DFT results

Calculations on actinium bismuth scandium sulfide (Ac2BiScS6) [P21/c] with r2SCAN+rVV10 yield a closest Sc–S contact distance of 2.54 Å, a closest Bi–S contact distance of 2.74 Å and a closest Ac–S contact distance of 2.96 Å.
With r2SCAN+rVV10, we obtain for CaGa2Br8 [C2/m] a closest Ga–Br contact distance of 2.29 Å and a closest Ca–Br contact distance of 2.89 Å.
Calculations on intermetallic TaCoRuCu [Pmmm] with r2SCAN yield a closest Co–Cu contact distance of 2.62 Å and a closest Ta–Ru contact distance of 2.62 Å.
With r2SCAN+U, we obtain for Cs2WBrF6 [C2/m] a closest W–F contact distance of 1.89 Å, a closest Cs–F contact distance of 3.18 Å and a closest Cs–Br contact distance of 3.67 Å.